First-principles data

Q: What does r2SCAN give for Zn2GeO4 (P4_122)?
A: The calculated E_gap is 2.43 eV.
As measured, Zn2GeO4 (R-3) has a band gap of 4.68 eV.

Q: What does r2SCAN+rVV10 give for Ta8WOsSb2 (P4mm)?
A: The calculated E_gap is 0.00 eV.

Q: What does HSE06 give for 27R-SiC?
A: The calculated E_gap is 2.92 eV.
As measured, SiC (6H) has a band gap of 3.02 eV (at low temperature).

Task: estimate the HSE06 result for Ag2PdO3 (Imma).
Answer: calculated E_gap 0.44 eV